Computed values

| crystal | symmetry | method | result |
|---|---|---|---|
| Tl4Bi3MnS8 | No. 166 | HSE06 hybrid DFT | calculated bandgap energy 0.00 eV |
| CeBr2Cl | No. 11 | r2SCAN+U | saturation magnetisation μ_0M_s 0.099 T |